Computed values

Calculations on neutral interstitial sulfur in Pb3SnSSe3 in Pmm2 (pure-element reservoirs, 32-atom supercell) with optPBE-vdW (remark: doubtful: it includes the strain energy of another functional's geometry) yield a formation enthalpy of 1.33 eV.
Calculations on neutral oxygen at an interstitial site in Sc5AlN6 in Pmmm (pure-element reservoirs, 48-atom supercell) with GGA-PBEsol yield a formation enthalpy of -0.09 eV.
Calculations on a neutral vacancy on the copper sublattice (site 1 of 4) in AgCu3In in P-1 (pure-element reservoirs, 30-atom supercell) with MACE-MPA-0 (machine-learned potential) yield a formation enthalpy of 0.61 eV.
With GGA-PBEsol, we obtain for a neutral Hf vacancy (site 1 of 3) in Hf2S3 in R-3 (30-atom cell, S-rich) (remark: doubtful: it relaxed to a cell whose proportions differ from the given one's by over 8%) a formation enthalpy of -2.41 eV.
With HSE, we obtain for a neutral vacancy on the strontium sublattice in Sr3Ni4Ge4 in I-43m (pure-element reservoirs, 33-atom supercell) (remark: doubtful: it includes the strain energy of another functional's geometry) a formation enthalpy of 2.06 eV.
Calculations on a neutral vacancy on the yttrium sublattice in Y2Ni4CuP3 in P-4m2 (pure-element reservoirs, 40-atom supercell) with HSE (remark: doubtful: it includes the strain energy of another functional's geometry) yield a formation enthalpy of 5.01 eV.
With r2SCAN+SOC, we obtain for neutral interstitial magnesium in Mg5In2Ga in C2/m (pure-element reservoirs, 32-atom supercell) (remark: doubtful: it includes the strain energy of another functional's geometry) a formation enthalpy of 0.86 eV.
With GGA-PBEsol, we obtain for a neutral vacancy on the mercury sublattice (site 1 of 5) in CdHg5Te6 in P3m1 (pure-element reservoirs, 36-atom supercell) (remark: doubtful) a formation enthalpy of 1.51 eV.
With MACE-MPA-0 (machine-learned potential), we obtain for a neutral Ba vacancy in Ba2ScTiO6 in Fm-3m (30-atom cell, from the pure elements) a formation enthalpy of 8.40 eV.
Calculations on neutral chromium on the aluminum site (next to 12 Al) in CrAl7 in Fm-3m (32-atom supercell, Al-rich conditions) with HSE (remark: doubtful: it includes the strain energy of another functional's geometry) yield a formation enthalpy of -0.01 eV.
With GAM, we obtain for a neutral vacancy on the palladium sublattice in RuPt4Pd in P4/mmm (pure-element reservoirs, 54-atom supercell) (remark: doubtful: it includes the strain energy of another functional's geometry) a formation enthalpy of 1.22 eV.
Calculations on a neutral Zr vacancy in ZrZn3 in P63/mmc (24-atom cell, Zn-rich) with HSE (remark: doubtful: it includes the strain energy of another functional's geometry) yield a formation enthalpy of 0.92 eV.